According to r2SCAN+rVV10 shifted to the HSE06 gap, C6H2CaO4S (Pbcm) has a direct absorption edge (α = 1 μm⁻¹) of 3.72 eV, a computed onset–gap separation (E_onset − E_gap) of 0.05 eV, a direct absorption edge (α = 10 μm⁻¹) of 3.99 eV, a direct absorption coefficient at 589 nm of 0.00 per μm and a limiting efficiency of a 0.5-micrometre-thick solar cell based on the direct absorption spectrum of 0.5 %.
According to r2SCAN, Mg2YLa (Fm-3m) has an elastic constant C11 of 52.3 GPa, an elastic constant C12 of 30.9 GPa and an elastic constant C44 of 37.3 GPa.